Simulation summary

[SevenNet-l3i5 (machine-learned potential)] MnCoP₄ (space group P2/m, monoclinic), on the lattice of MnRuP4: lowest zone-center optical phonon frequency (negative if imaginary) = 125.2 cm^-1
[DFT-r2SCAN] CaSnTe₂ (space group P4/mmm, tetragonal): volume = 32.7 Å3/atom
[PET-OMat-S (machine-learned potential)] Nb₃ZrTi₂N₆ (space group P4/mmm, tetragonal): E_form = -1.33 eV/atom
[r2SCAN+SOC] PdTe (space group R3m): electronic density of states near the Fermi level (within about 0.2 eV) = 0.434 states/eV per atom
[r2SCAN-L] Ta3Sn (space group Pm-3n), -1.5% uniaxial strain along [111]: electronic density of states near the Fermi level (within about 0.2 eV) = 1.115 states/eV per atom
[DFT-PBEsol] Rb₂LuGaBr₅Cl (space group P1, triclinic) (remark: doubtful): effective mass of electrons = 0.55 mₑ
[DFT-r2SCAN] PdInAgCu (space group P4mm, tetragonal), on the lattice of PdAuAgCu (remark: doubtful): average Fermi velocity = 7.940 10⁵ m/s
[SevenNet-l3i5+D3(BJ) (machine-learned potential)] ordered Hg₀.₂₅Mg₀.₇₅Te (space group Amm2, orthorhombic), -2% uniaxial strain along [001]: volume = 33.5 Å3/atom